{"compound": "Y3Si4", "space_group": "Cmcm", "method": "PBEsol", "electronic density of states near the Fermi level (within about 0.4 eV) [states/eV per atom]": 0.385}
{"compound": "WMo6 intermetallic", "space_group": "I4/mmm, #139", "system": "niobium incorporated on the molybdenum sublattice (Nb_Mo) (site 3 of 3), doped with 8.33% niobium", "method": "PBEsol", "electronic density of states near the Fermi level (within about 0.4 eV) [states/eV per atom]": 0.594}
{"compound": "Ti2AlN", "space_group": "P63/mmc", "method": "SCAN+rVV10", "electronic density of states near the Fermi level (within about 0.4 eV) [states/eV per atom]": 0.419}
{"compound": "titanium molybdenum nitride TiMoN2", "space_group": "P6_3/mmc, #194", "system": "neutral molybdenum monovacancy (V_Mo), 32-atom host supercell", "method": "PBEsol", "electronic density of states near the Fermi level (within about 0.4 eV) [states/eV per atom]": 0.475}
{"compound": "Ta5Mo4 intermetallic", "space_group": "P-3m1, #164", "method": "PBEsol", "electronic density of states near the Fermi level (within about 0.4 eV) [states/eV per atom]": 0.783}
{"compound": "ZrTe2", "space_group": "C2/m", "method": "N12", "electronic density of states near the Fermi level (within about 0.4 eV) [states/eV per atom]": 0.333}
{"compound": "SiSn", "space_group": "I-4m2", "system": "Ge substituting for Sn (next to 4 Sn), 20% Ge", "method": "r2SCAN+D3(BJ)-ATM", "electronic density of states near the Fermi level (within about 0.4 eV) [states/eV per atom]": 0.036}
{"compound": "SnW2MoS8", "space_group": "Pmm2", "system": "As substituting for S (next to 1 Mo and 2 W), 1 in 16", "method": "r²SCAN", "electronic density of states near the Fermi level (within about 0.4 eV) [states/eV per atom]": 0.294}